First-principles data

Calculations on Ga on Mg's site next to a vacancy of Mg in MgO (Fm-3m) (charge +2, spin 3/2, about C2v symmetry, nucleus: O with 6 Mg at 2.09 to 2.14 Å, 5.12 Å from the atom with the most spin, mean of 2 alike) with r2SCAN on HSE06 geometries yield an oxygen-17 quadrupole coupling constant (QCC) of -0.95 MHz and a local spin population from Voronoi analysis of 0.043 electrons. With r2SCAN on HSE06 geometries, we obtain for $\mathrm{Os_{Zr}}$ in monoclinic ZrO$_2$ (charge +2, spin 1, about C1 symmetry, nucleus: O with 1 Os at 1.98 Å and 2 Zr at 2.13 Å, 1.98 Å from the atom with the most spin) an oxygen-17 quadrupole coupling constant (QCC) of -5.38 MHz and a local spin population from Voronoi analysis of 0.058 electrons. With r2SCAN on HSE06 geometries, we obtain for the $\mathrm{Ti_{Hf}}$–$\mathrm{N_{O}}$ complex in ordered Hf$_{0.5}$Zr$_{0.5}$O$_2$ (Pc) (polar orthorhombic phase, Hf and Zr in alternate (001) planes, charge 0, spin 1/2, on the O site with 2 Hf and 1 Zr at a mean 2.11 Å, about C1 symmetry, nucleus: O with 1 Hf at 2.10 Å, 2 Zr at 2.10 to 2.23 Å and 1 Ti at 2.32 Å, 2.69 Å from the atom with the most spin) (remark: this charge is never the stable one) an oxygen-17 quadrupole coupling constant (QCC) of -2.08 MHz and a local spin population from Voronoi analysis of 0.040 electrons. Calculations on Li on Zn's site next to S on O's site in wurtzite ZnO (P63mc) (charge 0, spin 1/2, about Cs symmetry, nucleus: O with 4 Zn at 1.95 to 1.99 Å, 3.34 Å from the atom with the most spin, mean of 2 alike) with r2SCAN on HSE06 geometries (remark: this charge is never the stable one) yield an oxygen-17 quadrupole coupling constant (QCC) of -0.77 MHz and a local spin population from Voronoi analysis of 0.040 electrons. Calculations on $\mathrm{Os_{Ti}}$ in tetragonal SrTiO$_3$ (charge +3, spin 1/2, about C1 symmetry, nucleus: O with 1 Os at 1.89 Å, 1 Ti at 2.12 Å and 2 Sr at 2.76 to 2.82 Å, 1.89 Å from the atom with the most spin, mean of 2 alike) with r2SCAN on HSE06 geometries (remark: some of the distortion may be the host's own) yield an oxygen-17 quadrupole coupling constant (QCC) of -3.23 MHz and a local spin population from Voronoi analysis of 0.099 electrons. With r2SCAN on HSE06 geometries, we obtain for Mg on Hf's site next to interstitial Cu in monoclinic HfO2 (P21/c) (charge +2, spin 1/2, about C1 symmetry, nucleus: O with 3 Hf at 2.03 to 2.19 Å, 2.72 Å from the atom with the most spin) an oxygen-17 quadrupole coupling constant (QCC) of -0.81 MHz and a local spin population from Voronoi analysis of 0.064 electrons. With DFT-HSE06, we obtain for $\mathrm{Fe_{Hf}}$ in zircon-type HfSiO$_4$ (charge 0, spin 3, about C1 symmetry, nucleus: O with 1 Si at 1.63 Å, 1 Fe at 1.99 Å and 1 Hf at 2.23 Å, 1.99 Å from the atom with the most spin, mean of 2 alike) (remark: the ground state is unsure; the sign means little, as η is near 1) an oxygen-17 quadrupole coupling constant (QCC) of 3.32 MHz and a η$_Q$ of 0.92. Calculations on the $\mathrm{W_{In}}$–$\mathrm{Mg_{Zn}}$ complex in InGaZnO$_4$ (P2/m) (Ga and Zn ordered in rows, charge +2, spin 1/2, on the In site with 6 O at a mean 2.19 Å, about C1 symmetry, nucleus: O with 1 W at 2.01 Å, 1 Zn at 2.06 Å and 2 In at 2.22 to 2.24 Å, 2.01 Å from the atom with the most spin, the lower in isotropic coupling's size of 2 such) with r2SCAN on HSE06 geometries (remark: sensitive to the k-mesh) yield an oxygen-17 quadrupole coupling constant (QCC) of -0.84 MHz and a local spin population from Voronoi analysis of 0.041 electrons. Calculations on the $\mathrm{N_{O}}$–$\mathrm{N_{O}}$ complex in anatase TiO$_2$ (I4$_1$/amd) (charge +1, spin 1/2, about Cs symmetry, nucleus: O with 3 Ti at 1.93 to 1.95 Å, 3.08 Å from the atom with the most spin, mean of 2 alike) with r2SCAN on HSE06 geometries (remark: this charge is never the stable one) yield an oxygen-17 quadrupole coupling constant (QCC) of -0.86 MHz and a local spin population from Voronoi analysis of 0.007 electrons. With r2SCAN on HSE06 geometries, we obtain for the $\mathrm{Zn_{Ga}}$–$\mathrm{N_{O}}$ complex in β-Ga$_2$O$_3$ (charge +3, spin 1/2, on the Ga site with 4 O at a mean 1.84 Å and the O site with 3 Ga at a mean 1.91 Å, about Cs symmetry, nucleus: O with 3 Ga at 1.78 to 1.99 Å, 4.22 Å from the atom with the most spin, mean of 2 alike) an oxygen-17 quadrupole coupling constant (QCC) of 6.68 MHz and a local spin population from Voronoi analysis of 0.006 electrons. Calculations on the $\mathrm{S_{O}}$–$\mathrm{Ga_{Si}}$ complex in low quartz (SiO$_2$) (charge 0, spin 1/2, about C1 symmetry, nucleus: O with 2 Si at 1.62 Å, 3.08 Å from the atom with the most spin) with r2SCAN on HSE06 geometries yield an oxygen-17 quadrupole coupling constant (QCC) of -5.12 MHz and a local spin population from Voronoi analysis of 0.030 electrons. With PBEsol on HSE06 geometries, we obtain for the $\mathrm{Vac_{O}}$–$\mathrm{Si_{La}}$ complex in A-type La$_2$O$_3$ (charge 0, spin 1/2, on the O site with 4 La at a mean 2.39 Å, about Cs symmetry, nucleus: O with 4 La at 2.36 to 2.41 Å, 4.66 Å from the atom with the most spin) (remark: this charge is never the stable one; the sign means little, as η is near 1) an oxygen-17 quadrupole coupling constant (QCC) of -0.60 MHz. Calculations on F on O's site next to F on O's site in cubic Y2O3 (Ia-3) (charge +1, spin 1/2, about C1 symmetry, nucleus: O with 4 Y at 2.21 to 2.30 Å, 4.66 Å from the atom with the most spin) with PBEsol on HSE06 geometries (remark: this charge is never the stable one; the sign means little, as η is near 1) yield an oxygen-17 quadrupole coupling constant (QCC) of 1.01 MHz. Calculations on the $\mathrm{Zn_{Al}}$–$\mathrm{F_{O}}$ complex in sapphire (Al$_2$O$_3$) (charge -1, spin 1/2, about C1 symmetry, nucleus: O with 4 Al at 1.86 to 1.98 Å, 3.17 Å from the atom with the most spin) with r2SCAN on HSE06 geometries (remark: this charge is never the stable one) yield an oxygen-17 quadrupole coupling constant (QCC) of 2.19 MHz and a local spin population from Voronoi analysis of 0.070 electrons. Calculations on the $\mathrm{B_{Si}}$–$\mathrm{Al_{Si}}$ complex in sinoite (Si$_2$N$_2$O) (charge 0, spin 1, about C1 symmetry, nucleus: O with 1 B at 1.44 Å and 1 Si at 1.63 Å, 2.42 Å from the atom with the most spin) with r2SCAN on HSE06 geometries yield an oxygen-17 quadrupole coupling constant (QCC) of -6.30 MHz and a local spin population from Voronoi analysis of 0.083 electrons. Calculations on vanadium at the Sn position in rutile SnO$_2$ (charge 0, spin 1/2, about D2h symmetry, nucleus: O with 1 V at 1.95 Å and 2 Sn at 2.10 Å, 1.95 Å from the atom with the most spin, mean of 2 alike) with r2SCAN on HSE06 geometries yield an oxygen-17 quadrupole coupling constant (QCC) of 4.98 MHz and a local spin population from Voronoi analysis of -0.024 electrons.